First-principles data

two-atom system of uncharged N and Si in free space, unrestricted formalism, lowest electronic state obtained
functional: scalar-relativistic r2SCAN
⟨S²⟩ at 0.4 Å: 0.76
⟨S²⟩ at 0.45 Å: 0.76
⟨S²⟩ at 0.5 Å: 0.76
⟨S²⟩ at 0.6 Å: 0.76
⟨S²⟩ at 0.7 Å: 0.76
⟨S²⟩ at 0.8 Å: 0.76

amorphous Ta2O5 between TiN(001) electrodes with 5.2 more O per nm², O atom (bonded to 3 Ta at 1.98 to 2.18 Å; 4.8 Å into the amorphous Ta2O5 from the electrode's outer plane) in a stack
functional: LAK ΔSCF on r2SCAN geometries
remark: atoms' shifts narrowly missed their lab check; one small model of the interface; the shift's zero is unsure by a few tenths of an eV
O 1s BE shift (reference: mean peak position in amorphous Ta2O5, 3–5.5 Å from the metal): 0.17 eV

free-standing 2H-MoSe2 monolayer with an Se interstitial inside the layer
functional: r2SCAN+rVV10
remark: the same atoms are lower as another defect; such values missed their lab check
(2+/1+) charge transition level above the VBM: -0.28 eV
(2+/1+) charge transition level below the CBM: 1.85 eV
absolute (+2/+1) transition level (vacuum level = 0): -5.86 eV
(1+/0) charge transition level above the VBM: 0.54 eV
(1+/0) charge transition level below the CBM: 1.04 eV
absolute (+1/0) transition level (vacuum level = 0): -5.04 eV

gaseous TaOI, name: iodooxotantalum
functional: B2GP-PLYP-D3(BJ)//ωB97X-D3(BJ)
remark: the singlet is spin-contaminated, so the true gap may differ much; a ground state's spin is unsure
S–T gap E_singlet − E_triplet (without ZPVE): 0.06 eV